First-principles data

α-cristobalite SiO₂ cut along the (101) plane and hydroxylated to 4.9 Q³ Si–OH groups per nm², etch step (*O)2HfF2 + H2O(g) → (*O)HfF2(OH) + *OH (H2O breaking the Hf-O back bond; once the site has reacted with 1 HF; Hf in place of the reacting Si atom; the site also has a dative bond to *OH), A_cell = 1.63 nm²
functional: RPBE//r²SCAN+rVV10
remark: r2SCAN+rVV10 missed its lab check on barriers
activation barrier (from the adsorbed state): 0.92 eV
transition-state energy (relative to the separated reactants): 0.47 eV
reverse barrier (from an intermediate): 0.03 eV

otherwise H-passivated Si(001)-2×1 surface, reaction P(SiH3)3(g) → P(SiH3)2* + SiH3* (dissociative adsorption) at the two atoms of one dimer (bare Si and bare Si), in-plane supercell area 2.36 nm²
functional: r²SCAN+rVV10
remark: this method missed its lab check on barriers
activation barrier (from the adsorbed state): 0.25 eV
transition-state energy (relative to the separated reactants): -1.15 eV
reverse barrier: 1.50 eV